First-principles data

r2SCAN predicts that an O vacancy decorated with 2 H near the interface of amorphous SiO2 on amorphous InGaZnO4 (model no. 2) (1.3 angstroms inside the InGaZnO4 (amorphous) from interface 2) (remark: one site in one model; not checked against measurements) has a binding energy (positive if bound) relative to 2 free H atoms (charge 0 before and after) of 4.54 eV.